DFT results

compound, symmetry, theory, density of states within about 0.4 eV of the Fermi level [states/eV per atom]
Pd3In7, Im-3m, rev-vdW-DF2, 0.236